{"formula": "Al2BiLaO6", "sg": "I-42m, #121", "case": "+3.6% (001) biaxial strain, out-of-plane dimension fixed", "xc": "DFT-PBE", "strain energy per atom [meV per atom]": 31.59, "⟨σ∥⟩ (tension positive) [GPa]": 11.74}
{"formula": "Ge3C2", "sg": "Cm", "case": "-0.75% biaxial strain in the (001) plane", "xc": "GFN1-xTB (tight binding)", "remark": "doubtful: it relaxed to a cell whose proportions differ from the given one's by over 8%", "density of electronic states g(E) within roughly 0.2 eV on either side of the Fermi level [states/eV per atom]": 0.139, "strain energy per atom [meV per atom]": 0.665, "⟨σ∥⟩ (tension positive) [GPa]": -1.024}